{"formula": "Sr8Pa3IrF44", "sg": "P1", "xc": "r²SCAN", "formation energy [eV per atom]": -3.27}
{"formula": "NiPdSi", "sg": "P-62m", "xc": "r²SCAN", "formation energy [eV per atom]": -0.61}